crystal & case & functional & remark & result \\
\hline
borophosphosilicate glass (BPSG) with 3 B and 2 P atoms per 14 Si atoms (Si28B6P4O75 cell) & reaction Si-O + H2S → Si-SH + H-O of one molecule with one Si-O bond, at one 1.6 Å bond picked for a low product, with the attacked Si bonded to 4 O, and the leaving O to 1 B and 1 Si at an angle of 140° to the bond, with the molecule beside it, before it reacts & r2SCAN+rVV10 & the glass is a bond-switching model & Si(attacked)–O(leaving) distance 1.60 Å; Si(attacked)–S(molecule) distance 4.25 Å; interatomic distance between the reacting molecule's S and the migrating H 1.34 Å; distance d(O–H) between the leaving and transferred atoms 2.91 Å \\
amorphous SiO2 of low density & reaction Si-O + HCl → Si-Cl + H-O of one molecule with one Si-O bond, at one 1.62 Å bond picked as typical, with the attacked Si bonded to 4 O, and the leaving O to 2 Si at an angle of 129° to the bond, in the product & r2SCAN+rVV10 & the glass is a bond-switching model & Si(attacked)–O(leaving) distance 2.86 Å; Si(attacked)–Cl(molecule) distance 2.05 Å; interatomic distance between the reacting molecule's Cl and the migrating H 2.41 Å; distance d(O–H) between the leaving and transferred atoms 0.97 Å \\
organosilicate glass (SiCOH) with one methyl group to each Si (modelled as Si22C22O33H66) & reaction Si-O + CH3OH → Si-OCH3 + H-O of one molecule with one Si-O bond, at one 1.63 Å bond picked for a low product, with the attacked Si bonded to 4 O, and the leaving O to 2 Si at an angle of 128° to the bond, with the molecule beside it, before it reacts & r2SCAN+rVV10 & the glass is a bond-switching model & Si(attacked)–O(leaving) distance 1.63 Å; Si(attacked)–O(molecule) distance 4.34 Å; interatomic distance between the reacting molecule's O and the migrating H 0.97 Å; distance d(O–H) between the leaving and transferred atoms 2.96 Å \\